First-principles data

IrAl in Pm-3m, Ru migration by the vacancy mechanism, starting from Ru on Al's site and a vacancy of Al, whose lowest pair has Ru moved to Ir's site / RPBE on r2SCAN geometries (remark: not checked against measurements; the host rearranges differently round the pair and the lone vacancy) / E_b(solute–vacancy), with E_b > 0 for attraction 0.06 eV
clean InAs(001)-β2(2×4), reaction SiH4(g) → SiH3* + H* (dissociative adsorption) at the two atoms of one dimer (bare As and bare As), the dimer is a top one, 2.96 nm² cell / transition-state theory on r2SCAN+rVV10 (remark: this method missed its lab check on barriers) / log₁₀ of the rate of crossing the barrier from the gas, per free site, in s⁻¹, at p = 1 Torr and T = 400 °C -7.5 / log₁₀ of the rate of crossing the barrier from the gas, per free site, in s⁻¹, at p = 1 Torr and T = 550 °C -5.4 / log₁₀ of the rate of crossing the barrier from the gas, per free site, in s⁻¹, at p = 1 Torr and T = 700 °C -3.9 / log10 of the rate constant in s⁻¹ from the adsorbed state at 400 °C -0.7 / log10 of the rate constant in s⁻¹ from the adsorbed state at 550 °C 1.6 / log10 of the rate constant in s⁻¹ from the adsorbed state at 700 °C 3.2
a bilayer of α-In2Se3-type Al2Te3 (fourfold side down) in AbBcA AcCbA stacking, sites lettered from the bottom, anions in capitals / HSE06-D3(BJ) on r2SCAN+rVV10 geometries (remark: not checked against measurements; rough, as the gap is nearly or fully closed) / potential step (top vacuum minus bottom vacuum) -2832.2 mV
zinc-blende GaAs in F-43m, Zn on Ga's site next to a vacancy of Ga, net spin 1 μB at charge -1 and 0 μB at charge -2 / HSE06 + one-dimensional multiphonon theory (remark: the same atoms are lower as another defect; the spin is unsure; the pair isn't bound at some charges; from an extrapolated curve; other routes probably dominate; such values missed their lab check badly, and real capture can be far faster) / nonradiative hole capture coefficient at room temperature, direct multiphonon emission, for a centre initially in charge state -2 1.6e-08 cm³/s / activation energy of the hole capture cross section near 300 K for charge state -2 0.12 eV
grain-boundary diffusion of B in the bcc W Σ13 (431)[1̄11] symmetric tilt boundary / RPBE (remark: the same calculation in r2SCAN missed its lab check) / diffusion barrier of interstitial B along [1̄11] 0.90 eV / diffusion barrier of interstitial B along [25̄7] 2.90 eV
amorphous Ga-Zn mixed oxide with a molar Ga-to-Zn ratio of 1:1, O atom (of a hydroxyl; neighbours Ga at 1.85 Å (which has 4 O), Zn at 1.97 Å (4 O); H at 0.971 Å; 0.97 Å from the defect) at interstitial H (charge +1; as a hydroxyl; nearest metals Ga at 2.4 Å, Zn at 2.6 Å, Ga at 2.7 Å, Zn at 2.9 Å and Ga at 3.1 Å) / HSE06 ΔSCF on r2SCAN geometries (remark: a learned potential made the glass; without the cell's charged background, about 0.2 eV higher per unit of positive charge) / O 1s XPS binding energy shift vs. the mean over O atoms in the defect-free film 1.64 eV
reaction 8 AlH3(N(CH3)3)(g) + 1/2 [RuCl4]2(g) → RuAl6(s) + 2 AlHCl2(g) + 8 N(CH3)3(g) + 11 H2(g) / optB88-vdW//rev-vdW-DF2 (remark: this method missed its lab check, putting depositions too far uphill) / ZPE-uncorrected reaction energy (electronic energies only) -5.42 eV / reaction free energy ΔG(T = 200 °C, p_i = 1 bar for each gas) -13.29 eV / reaction free energy ΔG(T = 300 °C, p_i = 1 bar for each gas) -14.81 eV / reaction free energy ΔG(T = 400 °C, p_i = 1 bar for each gas) -16.34 eV
sinoite (disilicon dinitride oxide), Cu-for-Si substitution (CuSi), net spin 2 μB at charge -1 and 1 μB at charge -2 / HISS (remark: this method missed its lab check) / (-1/-2) defect level above the top of the valence band 2.82 eV / (-1/-2) defect level below the bottom of the conduction band 4.61 eV
hexagonal tantalum nitride (TaN) in P6̄m2, Mn interstitial defect (Mnᵢ) / r2SCAN / net Bader charge of manganese -0.17 e / μ(Mn) 0.39 μB / relaxation volume ΔV_rel 15.1 Å³ / minimum Mn-N distance 1.78 Å / minimum Mn-Ta distance 2.28 Å
otherwise clean InP(110) surface, reaction Cl* + H* → HCl(g) (recombinative desorption) at two top atoms that face each other across a trough (In-Cl and P-H), 1.47 nm² cell / transition-state theory on rev-vdW-DF2//r2SCAN+rVV10 (remark: r2SCAN+rVV10 missed its lab check on barriers; the products lie above the transition state; the saddle may be that of another motion) / log10 k (k in s⁻¹) at 400 °C 6.7 / log10 k (k in s⁻¹) at 550 °C 8.0 / log10 k (k in s⁻¹) at 700 °C 8.9
MgCp2 adsorbed on Si0.5Ge0.5(100), with OH on each dimer's Si and H on its Ge, on alternate sides of the row, coverage 0.82 per nm², intact / HSE06-D3//r2SCAN+rVV10 (remark: not checked against measurements; one random arrangement of the alloy) / ΔE_ads (negative means binding) -0.92 eV
SiF₄ on Si-terminated Mo₅Si₃(110) / RPBE//rev-vdW-DF2 (remark: the same calculation in rev-vdW-DF2 missed its lab check) / binding energy to the surface (negative if bound) 0.09 eV / formation energy referenced to gas-phase HF, SiH₄ and H₂ -4.54 eV
an O vacancy in amorphous InGaZnO4 (cooled at 270 K/ps), mean over 5 sites with 2 In + 1 Ga around the O site / HSE06 (remark: a learned potential made the glass; not checked against measurements; the RPA puts such levels lower in energy; some of its traps are shallow in r2SCAN, and may ionise in a larger cell) / (+2/0) defect level below the bottom of the conduction band 0.09 eV
homogeneous gas-phase ligand exchange Ti(N(CH₃)₂)4 + BCl₃ → Ti(N(CH₃)₂)3Cl + BCl₂N(CH₃)₂ / transition-state theory with Eckart tunneling on ωB97M-V//ωB97X-D3(BJ) (remark: not checked against measurements; in ωB97M-V at 300 °C it's limited by collisions, so only an upper bound; overstated, as the saddle lies below the reactants) / log10 rate constant (cm3 molecule-1 s-1, 100 °C, high-P limit) -9.6 / log10 rate constant (cm3 molecule-1 s-1, 200 °C, high-P limit) -9.5 / log10 rate constant (cm3 molecule-1 s-1, 300 °C, high-P limit) -9.5 / log10 rate constant (cm3 molecule-1 s-1, 400 °C, high-P limit) -9.5
amorphous In-Ga-Zn-O (In:Ga:Zn = 5:1:3), Ga atom (bonded to 4 O; 2.71 Å from the defect) at interstitial H (charge -1; as a hydroxyl; nearest metals In at 2.5 Å, In at 2.6 Å, In at 2.6 Å, Ga at 2.7 Å and Zn at 3.0 Å) / LAK on r2SCAN geometries (remark: such values missed their lab check; a learned potential made the glass; it may ionize in a larger cell; metals trap two of the electrons, and in HSE06 such forms are almost never as stable as charge +1) / C_Q(⁷¹Ga) 12.1 MHz
the aqueous conversion of [Sn(C6H4O7)(H2O)]²⁻ (distorted seesaw, singlet, ligand bound by 1 alcohol O and 2 carboxyl O) to [Sn(C6H5O7)(OH)]²⁻ (seesaw, singlet, ligand bound by 1 alcohol OH and 2 carboxyl O, protonated at coordinated alcohol O), balanced by liquid water; ligand, in any protonation state: citrate / r2SCAN-D4/SMD//B3LYP-D4 with no outer waters (remark: not checked against measurements) / standard Gibbs energy difference (products − reactants) at 25 °C 22.1 kJ mol⁻¹